crystal	space group	method	remark	formation energy per atom [eV per atom]
monoclinic Cd3Pb2Se4Te	Cm, monoclinic	TPSS	doubtful: it includes the strain energy of another functional's geometry	-0.45
hexagonal ordered W0.5Mo0.5O2	P-6m2, hexagonal	PBEsol	doubtful: it includes the strain energy of another functional's geometry	-2.01